compound	system	method	remark	result
SiH2I2 adsorbed on Si-terminated CoSi2(111) precovered with 4.0 (Cp) per nm²	slab area 1.49 × 10⁻¹⁴ cm² per cell	rev-vdW-DF2	-	d_max(I-Si) within the adsorbate 2.47 angstrom; d_max(Si-H) within the adsorbate 1.49 angstrom
SiI4 adsorbed on Si-terminated tetragonal WSi2(112)	-	rev-vdW-DF2	a pose with a barely broken bond is lower; some starts fell apart, so it may be short-lived	d_max(I-Si) within the adsorbate 2.51 angstrom